## tetragonal SbAsSe (P4/nmm)
HSE06 results
density of electronic states g(E) within roughly 0.2 eV on either side of the Fermi level: 0.289 states/eV per atom

## Zn2Zr3O8 (C2/m)
r2SCAN results
enthalpy of formation: -2.94 eV atom⁻¹

## monoclinic BaSrLaBiO6 (Cm)
PBEsol results
strong optical absorption onset E_onset at 10 μm⁻¹: 2.743 eV
reflectance at 589 nm: 18.03 %
n at 589 nm: 2.476
optical extinction coefficient at a wavelength of 589 nm: 0.001
n at 193 nm: 2.707
optical extinction coefficient at a wavelength of 193 nm: 1.659

## trigonal CdLaAu2Zn2 intermetallic (P-3m1)
r2SCAN results
bulk modulus K: 88 GPa

## trigonal InAlPBi (P3m1)
SevenNet-l3i5 (machine-learned potential) results
mean atomic volume: 30.2 Å³ per atom

## rhombohedral C3H12AlN (R3m), at 3 GPa
r²SCAN+D3(BJ)-ATM results
mean atomic volume: 7.8 Å³ per atom

## PuTl3 (Pm-3m), +4.5% biaxial strain in the (111) plane
LDA results
density of electronic states g(E) within roughly 0.4 eV on either side of the Fermi level: 1.886 states/eV per atom
largest local spin magnetic moment μ_spin: 5.293 μB
strain energy: 34.06 meV per atom
avg. in-plane stress (+ = tension): 4.315 GPa

## tetragonal lanthanum chromium copper phosphide (La2CrCu3P4) (P-4m2)
MS1 results
mean atomic volume: 17.0 Å³ per atom